First-principles data

We ran PBEsol on Cd₃Be₂SSe₄ [R3m, no. 160] (remark: doubtful) and found that its average high-frequency dielectric constant is 6.977 and its isotropically averaged refractive index n(λ → ∞) is 2.642.
When Cs₂Rb₃H₅ (cesium rubidium hydride) [C2/m, no. 12] is calculated with r2SCAN+D4, the average high-frequency dielectric constant is 2.724 and the isotropically averaged refractive index n(λ → ∞) is 1.651.
We ran PBEsol on Pb₃ZnSTe₃ [Amm2, no. 38] (remark: doubtful) and found that its average high-frequency dielectric constant is 17.85, its Tr(κL)/3 at 300 K is 0.872 W m⁻¹ K⁻¹, its lattice thermal conductivity (κxx + κyy + κzz)/3 at 300 K with one isotope per element is 0.877 W m⁻¹ K⁻¹ and its isotropically averaged refractive index n(λ → ∞) is 4.225.
When LiCd2InSe2S2 [Fmm2] is calculated with r2SCAN+D3(BJ), the average high-frequency dielectric constant is 5.422 and the isotropically averaged refractive index n(λ → ∞) is 2.329.
When CdZnS₂ (cadmium zinc sulfide) [Cm, no. 8] is calculated with r2SCAN, the average high-frequency dielectric constant is 5.502 and the isotropically averaged refractive index n(λ → ∞) is 2.346.
We ran PBEsol on Lu₂AlGaN₄ (lutetium aluminum gallium nitride) [C2/m, no. 12] (at the lattice parameters of Sc₂AlGaN₄) (remark: doubtful) and found that its average high-frequency dielectric constant is 8.674 and its isotropically averaged refractive index n(λ → ∞) is 2.945.
We ran r2SCAN+D3(BJ) on Rb2K2SrCa3Sb4 [Fmm2] and found that its average high-frequency dielectric constant is 5.438 and its isotropically averaged refractive index n(λ → ∞) is 2.332.
We ran r2SCAN on NaAuI₂ (sodium gold iodide) [P6₃/mmc, no. 194] and found that its average high-frequency dielectric constant is 3.300, its isotropically averaged refractive index n(λ → ∞) is 1.817 and its birefringence (ne − no) is 0.459.
We ran PBEsol on RbNaZnO₂ (rubidium sodium zinc oxide) [C2/m, no. 12] and found that its average high-frequency dielectric constant is 3.730 and its isotropically averaged refractive index n(λ → ∞) is 1.931.
When BeZn₂CdSeTe₃ [Pm, no. 6] is calculated with PBEsol (remark: doubtful), the average high-frequency dielectric constant is 8.389 and the isotropically averaged refractive index n(λ → ∞) is 2.896.
We ran r2SCAN on KNaSn₂Br₆ (potassium sodium tin bromide) [R3, no. 146] and found that its average high-frequency dielectric constant is 3.658 and its isotropically averaged refractive index n(λ → ∞) is 1.913.
We ran PBEsol on YNaSSe [Cmmm, no. 65] and found that its average high-frequency dielectric constant is 6.508 and its isotropically averaged refractive index n(λ → ∞) is 2.551.